DFT results

With Boltzmann equation in PET-MAD (on a structure that the potential relaxed and DFT didn't), we obtain for NaPZn (No. 129) (temperature: 300) an orientationally averaged κph at T = 300 K from the BTE with MLIP force constants of 3.30 W m-1 K-1, a lattice thermal conductivity along the most conductive direction at 300 K from the Boltzmann transport equation with a machine-learned potential of 3.80 W m-1 K-1, a lattice contribution to the thermal conductivity at 300 K, minimized over direction (Boltzmann equation, ML interatomic potential) of 2.20 W m-1 K-1, a ratio of maximum to minimum directional lattice thermal conductivity at 300 K from the Boltzmann transport equation with a machine learning interatomic potential of 1.72, an average isotopically pure lattice thermal conductivity at 300 K (BTE, machine-learning potential) of 3.30 W m-1 K-1 and an average fractional linewidth Γ/ω at T = 300 K from the phonon BTE with an ML potential of 3.0 %.